Simulation summary

orthorhombic Zr7N8 [Fmm2] was studied in DFT (LDA), where its bulk modulus K equals 241 GPa.
Na2Mg4GaAlTe8 [P1] was studied in r2SCAN+rVV10, where its cell volume per atom equals 34 Å³/atom.
Within DFT-r2SCAN, orthorhombic ZrWMn(013) [Imma] is found to have a surface energy γ of 2.5 J m⁻².
Within DFT-r2SCAN, cubic Ta15C16 [Im-3m] is found to have a ΔH_f of -0.6 eV per atom.
ZnAl2O4 spinel [Fd-3m] was studied in DFT-HSE06, where its calculated energy band gap equals 6.0 eV.
Within DFT-r2SCAN, tetragonal NaCaOF [P4/mmm] is found to have an elastic shear modulus of 58 GPa and a tensile modulus of 142 GPa.
InAl3Sb4 [Pmn21] was studied in DFT-r2SCAN, where its elastic shear modulus equals 29 GPa and its tensile modulus equals 74 GPa.
Within DFT-r2SCAN, tetragonal LiZr7Zn8 [P4/mmm] is found to have a cell volume per atom of 18 Å³/atom.
CdZnS2 [Pna21] was studied in DFT-r2SCAN, where its calculated energy band gap equals 2.0 eV.
monoclinic BaMg2Si2O7 [C2/c] was studied in DFT-r2SCAN, where its net spin moment equals 0.0 μB per atom.
Within DFT-r2SCAN, orthorhombic MgZnAl4As4Te2 [Pmn2_1] is found to have a cell volume per atom of 25 Å³/atom.
tetragonal BaRuO4 [I4_1/a] was studied in DFT-r2SCAN, where its cell volume per atom equals 17 Å³/atom.
Within DFT-r2SCAN, orthorhombic BaB4N5H [Pnma] is found to have a calculated energy band gap of 3.0 eV.
orthorhombic perovskite YScO3 was studied in DFT-r2SCAN, where its optical permittivity ε_opt equals 4.35, its lowest zone-center optical phonon frequency equals 96 cm^-1 and its max. Gamma-point phonon frequency (incl. LO/TO splitting) equals 704 cm^-1.
Within DFT-r2SCAN, orthorhombic SrAl2C2 [Pnma] is found to have an elastic shear modulus of 97 GPa and a tensile modulus of 230 GPa.
Experimentally, Cu3V2O8 (P-1) has a density of 4.5 g/cm³ (mcbirneyite, calculated from X-ray cell). Within r2SCAN+U, alpha-Cu3V2O8 [P-1] is found to have a ρ of 4.50 g/cc and a ΔE vs. competing phases of 6 meV/atom.
Within RPBE, the (001) surface of Ni7Pd3Au2 [P-1] (remark: on (001), next to Ni) is found to have a dissociative adsorption barrier of gas-phase O2 (RPBE) of 0.77 eV, a dissociation barrier of adsorbed O2 (RPBE) of 0.99 eV and a DFT-RPBE transition state energy for dissociative chemisorption of O2 of 0.77 eV.
Within r2SCAN+rVV10, hexagonal KSc15B24 [P-62m] is found to have a calculated energy band gap of 0.0 eV.
orthorhombic Ga2AlN3 [Cmc2_1] (wavelength: 266, thickness: 1000, diameter: 30, bias: 2, gap: HSE06, bands: semilocal) was studied in a photodiode's simulation (drift-diffusion, with HSE06's gap and AMSET on r2SCAN's bands), where its bandwidth (BW) as a photodiode equals 42.15 GHz, its quantum efficiency under 266 nm illumination equals 100 %, its bandwidth-efficiency product (BEP) equals 42.14 GHz and its saturation current density J_sat equals 6519.2 A/cm².
tetragonal TiNbAl2 [I4/mmm] was studied in DFT-r2SCAN, where its spin polarization of the current (negative for minority spin) equals 0.00 %, its min. plasma freq. over all directions equals 4.67 eV, its maximum plasma frequency over all directions equals 4.98 eV, its ρλ product equals 11.4 10⁻¹⁶ Ω m², its resistivity–mean free path product along the most favorable axis equals 10.9 10⁻¹⁶ Ω m² and its ρ × λ (worst-case axis) equals 11.7 10⁻¹⁶ Ω m².
Cd2Zr3O8 [C2/m] was studied in DFT-r2SCAN, where its ρ equals 5.64 g/cc, its ΔE vs. competing phases equals 107 meV/atom and its E_coh equals 6.10 eV per atom.
Within HSE06+D3, orthorhombic Zn9O8(OH)F [Pnma] is found to have a cell volume per atom of 11 Å³/atom.
Pd2GeSb [P21/m] was studied in DFT-r2SCAN, where its ρ equals 9.12 g/cc, its ΔE vs. competing phases equals 54 meV/atom, its E_coh equals 4.03 eV per atom and its total density of states (TDOS) at E_F equals 0.38 per eV per atom.
In3P6N13 [R3m] was studied in DFT-r2SCAN, where its cell volume per atom equals 13 Å³/atom.
monoclinic MgBe4Se2S3 [C2] was studied in derived from a search for surface states (r2SCAN+rVV10) (remark: may differ on a face or cut of like energy), where its semilocal E_g(surface)/E_g(bulk) equals 95 %.
cubic Ti8Fe8Co15 [F-43m] was studied in DFT-r2SCAN, where its elastic shear modulus equals 95 GPa and its tensile modulus equals 240 GPa.
monoclinic Cd2Si2SbAs3 [C2] was studied in DFT-r2SCAN, where its ρ equals 5.12 g/cc, its ΔE vs. competing phases equals 31 meV/atom and its E_coh equals 2.96 eV per atom.
Within DFT-r2SCAN, orthorhombic PtSiSb(001) [Pbca] is found to have an E_vac − E_F of 5.0 eV.
monoclinic PtTiS4 [P2/m] was studied in DFT-HSE06, where its calculated energy band gap equals 1.2 eV.
Within DFT-r2SCAN, orthorhombic Ba2Ti5O7N2 [Fmm2] is found to have a net spin moment of 0.0 μB per atom.
Within r2SCAN+U, triclinic HgGe7V16O48 [P-1] is found to have a bulk modulus K of 164 GPa.
Within DFT-r2SCAN, triclinic MgMo9Zn7Al18Ge(-221) [P1] is found to have a surface energy γ of 1.8 J m⁻².